Crystal	Space group	System	Functional	Remark	ΔH_f [eV/atom]
RuCo	Pmm2, no. 25	-	PBE	doubtful: it includes the strain energy of another functional's geometry	0.16
NbAlC2	P63mc, no. 186	-	PBE	-	0.04
AlGaAsSb	Pmm2, no. 25	-	r2SCAN+rVV10	-	-0.33
Cd3Mg4O7	R-3m, no. 166	-	PBE	-	-1.94
MoVN2	P-3m1, no. 164	-	PET-OMat-S (machine-learned potential)	-	-0.81
As8Te9	R-3m, no. 166	-	PBE	doubtful: it includes the strain energy of another functional's geometry	0.02
ZnNaSb	P4/nmm, no. 129	-	PBE+SOC	doubtful: it includes the strain energy of another functional's geometry	-0.28
RePrGdB2	Pnma, no. 62	-	PBE+U	-	-0.06
YMnSe3	P63/mmc	-	PBE	-	-1.08
NbScGe2	Pmn21, no. 31	-	PBE	-	-0.59
Pd2CoNi	P-6m2	-	LDA	doubtful: it includes the strain energy of another functional's geometry	0.12
InGaYN3	Cm, no. 8	-	AM05	doubtful: it includes the strain energy of another functional's geometry	-0.60
layered perovskite Sr2RuO4	I4/mmm	-	PBE	-	-2.24
V2HfMoO8	Cmmm	-	SCAN	doubtful: it includes the strain energy of another functional's geometry	-2.80
Sn2ZnCdO6	R3, no. 146	ordering with R3 symmetry, 54% of pairs unlike	MACE-MPA-0 (machine-learned potential)	-	-1.58
SnBiSbS4	I-4m2	-	PET-OMAD-S+D3(BJ) (machine-learned potential)	-	-0.41